DFT results

Q: What does r²SCAN+rVV10 give for VHBrCl6 in P1, triclinic?
A: The average Bader volume of V is 8.7 Å3, the average Bader volume of H is 3.9 Å3, the average Bader volume of Br is 31.6 Å3 and the average Bader volume of Cl is 30.0 Å3.

Q: What does r2SCAN give for FeCoNiPt in Pmmm, orthorhombic?
A: The average Bader volume of Fe is 10.1 Å3, the average Bader volume of Co is 10.6 Å3, the average Bader volume of Ni is 10.9 Å3 and the average Bader volume of Pt is 17.6 Å3.

Q: What does r2SCAN give for TiV5Ru6 in Immm?
A: The average Bader volume of Ti is 8.6 Å3, the average Bader volume of V is 9.4 Å3 and the average Bader volume of Ru is 17.9 Å3.

Q: What does r2SCAN give for YNb4N6 in Cmcm, orthorhombic?
A: The average Bader volume of Y is 12.0 Å3, the average Bader volume of Nb is 10.6 Å3 and the average Bader volume of N is 11.8 Å3.

Q: What does r²SCAN+rVV10 give for VBr4F6 in P2_1/c, monoclinic?
A: The average Bader volume of V is 5.7 Å3, the average Bader volume of Br is 28.5 Å3 and the average Bader volume of F is 14.5 Å3.

Task: estimate the r2SCAN result for MgZr4In in Cmmm.
Answer: average Bader volume of Mg 7.3 Å3, average Bader volume of Zr 23.3 Å3 and average Bader volume of In 35.5 Å3

Task: estimate the r2SCAN result for Ca2NF in I41/amd.
Answer: average Bader volume of Ca 12.7 Å3, average Bader volume of N 20.5 Å3 and average Bader volume of F 15.3 Å3

Q: What does r2SCAN give for Ba7Pd2In2 in Cmmm?
A: The average Bader volume of Ba is 36.8 Å3, the average Bader volume of Pd is 44.3 Å3 and the average Bader volume of In is 60.0 Å3.

Task: estimate the r2SCAN result for AgAsS2 in Cc, monoclinic.
Answer: average Bader volume of Ag 20.6 Å3, average Bader volume of As 18.3 Å3 and average Bader volume of S 23.3 Å3

Q: What does r2SCAN give for Mg2PdZn in Cmcm?
A: The average Bader volume of Mg is 6.6 Å3, the average Bader volume of Pd is 34.2 Å3 and the average Bader volume of Zn is 20.6 Å3.

Q: What does r²SCAN+rVV10 give for PaTl3Po4 in Cmmm, orthorhombic?
A: The average Bader volume of Pa is 24.4 Å3, the average Bader volume of Tl is 33.1 Å3 and the average Bader volume of Po is 44.7 Å3.

Task: estimate the r2SCAN result for ScPd9Ag2 in P4/mmm.
Answer: average Bader volume of Sc 9.7 Å3, average Bader volume of Pd 16.3 Å3 and average Bader volume of Ag 15.0 Å3

Q: What does r2SCAN give for NiAsP in Pmn2_1, orthorhombic?
A: The average Bader volume of Ni is 11.0 Å3, the average Bader volume of As is 17.4 Å3 and the average Bader volume of P is 16.5 Å3.

Q: What does r2SCAN give for Ba6RhPtAu2 in R3, rhombohedral?
A: The average Bader volume of Ba is 36.7 Å3, the average Bader volume of Rh is 44.6 Å3, the average Bader volume of Pt is 45.4 Å3 and the average Bader volume of Au is 48.2 Å3.

Task: estimate the r2SCAN result for SrAg(HF2)F4 in P-1, triclinic.
Answer: average Bader volume of Ag 15.1 Å3, average Bader volume of Sr 16.7 Å3, average Bader volume of H 0.8 Å3 and average Bader volume of F 14.6 Å3

Task: estimate the r²SCAN+rVV10 result for ordered Ba0.5Ca0.5Se in P6_3/mmc, hexagonal.
Answer: average Bader volume of Ba 28.2 Å3, average Bader volume of Ca 14.3 Å3 and average Bader volume of Se 39.5 Å3

Task: estimate the r2SCAN result for Ba2Zn4AlGe3 in P-4m2, tetragonal.
Answer: average Bader volume of Ba 25.5 Å3, average Bader volume of Zn 18.1 Å3, average Bader volume of Al 18.3 Å3 and average Bader volume of Ge 24.9 Å3

Q: What does r2SCAN give for LiBa2Pb6 in Fm-3m, cubic?
A: The average Bader volume of Li is 4.1 Å3, the average Bader volume of Ba is 29.6 Å3 and the average Bader volume of Pb is 38.0 Å3.

Q: What does r2SCAN give for Li2La2O2TeSe in P4mm?
A: The average Bader volume of Li is 3.7 Å3, the average Bader volume of La is 20.3 Å3, the average Bader volume of O is 13.7 Å3, the average Bader volume of Te is 47.1 Å3 and the average Bader volume of Se is 40.3 Å3.

Task: estimate the r2SCAN result for K2MgSi4O10 in P-1, triclinic.
Answer: average Bader volume of K 20.3 Å3, average Bader volume of Mg 5.1 Å3, average Bader volume of Si 2.8 Å3 and average Bader volume of O 18.0 Å3

Q: What does r²SCAN+rVV10 give for KNiNpSe3 in P2_1/m, monoclinic?
A: The average Bader volume of K is 21.0 Å3, the average Bader volume of Ni is 13.6 Å3, the average Bader volume of Np is 20.8 Å3 and the average Bader volume of Se is 34.7 Å3.

Task: estimate the r²SCAN+U+rVV10 result for MnVI6 in C2/m, monoclinic.
Answer: average Bader volume of Mn 12.6 Å3, average Bader volume of V 11.4 Å3 and average Bader volume of I 43.2 Å3

Q: What does r2SCAN give for LaIrZnGe2 in I-4m2?
A: The average Bader volume of La is 21.5 Å3, the average Bader volume of Ir is 22.9 Å3, the average Bader volume of Zn is 13.3 Å3 and the average Bader volume of Ge is 18.6 Å3.

Task: estimate the r2SCAN result for YbPtGe in Pnma.
Answer: average Bader volume of Yb 15.1 Å3, average Bader volume of Pt 24.6 Å3 and average Bader volume of Ge 17.6 Å3

Task: estimate the r2SCAN result for La5AgSi2 in I4/mcm, tetragonal.
Answer: average Bader volume of La 28.7 Å3, average Bader volume of Ag 37.8 Å3 and average Bader volume of Si 28.9 Å3

Task: estimate the r²SCAN+U+rVV10 result for HgInVCl6 in C2, monoclinic.
Answer: average Bader volume of Hg 45.2 Å3, average Bader volume of In 13.5 Å3, average Bader volume of V 9.3 Å3 and average Bader volume of Cl 29.8 Å3

Task: estimate the r2SCAN result for ordered Mg0.4Zn0.6 in Cmce, orthorhombic.
Answer: average Bader volume of Mg 7.3 Å3 and average Bader volume of Zn 24.3 Å3

Q: What does r²SCAN+rVV10 give for Rb2YbMgSb2 in P-4m2, tetragonal?
A: The average Bader volume of Rb is 32.7 Å3, the average Bader volume of Yb is 19.9 Å3, the average Bader volume of Mg is 9.3 Å3 and the average Bader volume of Sb is 61.4 Å3.

Task: estimate the r2SCAN result for Na3P4 in R-3c, rhombohedral.
Answer: average Bader volume of Na 10.8 Å3 and average Bader volume of P 32.1 Å3

Q: What does r2SCAN give for Rb2KWO3F3 in Fmm2?
A: The average Bader volume of Rb is 26.7 Å3, the average Bader volume of K is 17.9 Å3, the average Bader volume of W is 8.9 Å3, the average Bader volume of O is 17.5 Å3 and the average Bader volume of F is 15.6 Å3.

Task: estimate the r2SCAN result for NaPdNp2S4 in Cmcm, orthorhombic.
Answer: average Bader volume of Na 10.6 Å3, average Bader volume of Pd 19.8 Å3, average Bader volume of Np 19.9 Å3 and average Bader volume of S 28.3 Å3

Task: estimate the r2SCAN result for SrMg2PtSn in I4mm, tetragonal.
Answer: average Bader volume of Sr 20.6 Å3, average Bader volume of Mg 7.7 Å3, average Bader volume of Pt 43.8 Å3 and average Bader volume of Sn 44.1 Å3